DFT results

- α-cristobalite SiO2(101) with 4.9 single silanols per nm², loss peak (mostly the antisymmetric deformation of CH3 bonded to Si) in the infrared difference spectrum (after less before, reacting groups only, field normal to the surface, 20 cm-1 line width) of the step O-SiMe3* + Al2Me6 → O-Al2Me5* + SiMe4 (earlier: SiMe3(NMe2) binds at O-H and loses NMe2 as HNMe2), 1.6 nm² cell: r2SCAN+rVV10 (remark: such values missed their lab check in r2SCAN+rVV10; the product may have lower forms) harmonic vibrational frequency 1466 cm-1